formula & symmetry & method & result \\
\hline
PNH$_3$Cl$_3$ & Pmn2$_1$ & r2SCAN+D4 & D$_{calc}$ 2.00 g/cm3; energy above the convex hull of competing phases 100 meV/atom \\
W$_2$BeB$_2$ & Cmmm & r2SCAN & D$_{calc}$ 13.21 g/cm3; energy above the convex hull of competing phases 117 meV/atom; E$_{coh}$ 6.67 eV/atom; Fermi-level density of states 0.39 per eV per atom \\
NaCaFeF$_6$ & P$\bar{3}$1c & r2SCAN+U & D$_{calc}$ 3.17 g/cm3; energy above the convex hull of competing phases 14 meV/atom \\
BiSb$_2$Br$_2$ & C2/m & r2SCAN+rVV10 & D$_{calc}$ 5.92 g/cm3; energy above the convex hull of competing phases 39 meV/atom; E$_{coh}$ 2.62 eV/atom \\